Computed values

formula; space group; method; remark; ThP2–YP2 mixing energy (Pnma endmembers as reference) [meV atom⁻¹]
YThP4; Pmn21; r2SCAN meta-GGA; doubtful: the cell and its end members may not have kept one structure; 35.66